First-principles data

When the (112̄0) surface plane of trigonal Ag1 In3 La2 (space group P3m1) (4.9 Å film) is calculated with HSE06 (remark: doubtful: it includes the strain energy of another functional's geometry), the surface energy γ is 1.00 J/m2.
We ran HSEsol on the (110) surface plane of tetragonal Bi4 S1 Y5 (space group I4/m) (6.8 Å film) (remark: doubtful: it includes the strain energy of another functional's geometry) and found that its surface energy γ is 0.92 J/m2.
When the (11-20) surface of LaFe2Si (space group R-3m) (4.0 Å film) is calculated with PET-OMat-S (machine-learned potential), the surface energy γ is 1.49 J/m2.
We ran LDA on the (010) surface plane of monoclinic Bi1 In1 S2 (space group C2/m) (5.6 Å film) (remark: doubtful: it includes the strain energy of another functional's geometry) and found that its surface energy γ is 0.52 J/m2.
We ran r2SCAN on the (001) surface of Nb4Au (space group C2/m) (10.8 Å film) and found that its surface energy γ is 2.22 J/m2.
When the (001) surface plane of cubic Ba1 Pd1 Sn1 (space group P2₁3) (10.6 Å film) is calculated with SevenNet-l3i5 (machine-learned potential), the surface energy γ is 0.41 J/m2.
We ran PET-OMat-S (machine-learned potential) on the (100) surface plane of tetragonal Sc2 Zn1 (space group I4/mmm) (4.9 Å film) and found that its surface energy γ is 1.22 J/m2.
We ran LDA on the (11-20) surface of KGeVCl6 (space group P312) (9.8 Å film) (remark: doubtful: it includes the strain energy of another functional's geometry) and found that its surface energy γ is 0.25 J/m2.
When the (112̄0) surface plane of trigonal As1 Ga2 In2 P3 (space group P3m1) (10.1 Å film) is calculated with r²SCAN+D3(BJ), the surface energy γ is 0.69 J/m2.
We ran r2SCAN on the (110) surface plane of orthorhombic Ag1 S1 Sc1 Se2 Sr1 (space group Cmcm) (3.8 Å film) and found that its surface energy γ is 0.67 J/m2.
When the (0001) surface of RhCu2 (space group P-3m1) (18.8 Å film) is calculated with r2SCAN, the surface energy γ is 1.83 J/m2.
When the (112̄0) surface plane of trigonal Bi1 Co2 O6 (space group P3̄1m) (4.9 Å film) is calculated with PET-OMat-S (machine-learned potential), the surface energy γ is 0.86 J/m2.